PBEsol predicts that the (11-20) surface of Ti3AlN4 [P3m1] (8.0 Å film) has a surface energy per unit area of 1.7 J m-2.